Simulation summary

PBE gives the (112̄0) surface of In₄NP₃ in R3m, #160 (10.2 Å thick) a specific surface energy of 0.44 J m-2.
PET-OMat-S+D3(BJ) (machine-learned potential) predicts that a tantalum dopant on a titanium site (site 2 of 2) in HfZrTi₂O₈ in P2, #3 (substitution level 1/4) has a substitutional energy of 0.89 eV.
HSE06@PBE gives a neutral Si-on-Ge antisite (6-fold site) in SnGe4SiN8 in C2/m (28-atom cell) a theoretical width of the largest electronic gap close to E_F of 2.404 eV and a theoretical energy separation between the highest filled and lowest empty states of 2.404 eV.
PBE gives a molybdenum dopant on a zirconium site in HfZrC₂ in R3̄m, #166 (+1% biaxial strain in the (0001) plane (cubic {111}), 1 in 8 substituted) a unit-cell edge length a of 3.342 angstrom, a lattice constant c of 31.98 angstrom, an average distance from the impurity site to the 6 nearest atoms of 2.284 angstrom and a relative variation of the volume per atom of -0.841 %.
PBE predicts that HfZrN₂ in P4/mmm, #123 has a D(E) averaged from about 0.2 eV below to about 0.2 eV above E_F of 0.303 states/eV per atom and a mean Fermi velocity ⟨v_F⟩ of 10.21 10⁵ m/s.
PBEsol gives Zn₄ZrP₂As₂ in P4/mmm, #123 a C33 of 173.3 GPa and a C44 of 24.62 GPa.
PBEsol gives an indium dopant on an aluminum site in Ti₃Nb₃Al₂C₄ in P3̄m1, #164 (with 25% indium) a D(E) averaged from about 0.4 eV below to about 0.4 eV above E_F of 0.315 states/eV per atom.
MACE-MPA-0 (machine-learned potential) predicts that an indium dopant on a zinc site (site 1 of 2) in 4H-ZnS (substitution level 1/16) has a substitutional energy of 0.78 eV.
PBE gives a (10-10) film of Ti (thickness t ≈ 13 Å) a theoretical band gap E_g of 0.00 eV.
MACE-MPA-0 (machine-learned potential) gives the (110) surface of B2 AlPt in Pm-3m (10.8 Å film) a specific surface energy of 0.84 J m-2.
PBE gives PtAu in P4/mmm a volumetric mass density of 19.48 g cm⁻³, an average nearest-neighbor distance ⟨d_NN⟩ of 2.853 angstrom, a mean bond length at the Pt site for 12-fold coordination of 2.870 angstrom and a mean bond length at the Au site for 12-fold coordination of 2.870 angstrom.
r2SCAN+D3(BJ)-ATM predicts that a neutral mercury vacancy (site 3 of 6) in Hg₆Se₅Te in P3m1, #156 (36 atoms/cell) has a maximum spin magnetic moment on a single atom of 0.000 Bohr magnetons.
PET-OMat-S (machine-learned potential) predicts that SrCuNiAs₂ in I4̄m2, #119 (remark: without LO-TO splitting) has a highest phonon wavenumber at q = 0 (without LO–TO splitting) of 214 cm⁻¹.
HSE06 predicts that the (101̄0) surface of HgZnSe₂ in P6₃mc, #186 (10.8 Å thick) has a theoretical minimum direct band gap of 1.300 eV.
In the lab, CrSi2 (P6222) shows a work function of 3.7 eV. PBEsol predicts that the (0001) surface of hexagonal CrSi₂ (8.5 Å thick) (remark: doubtful) has a work function Φ of 4.30 eV.
PBE gives NbPt₂ in Immm, #71 a formation energy from the elements of -0.72 eV atom⁻¹.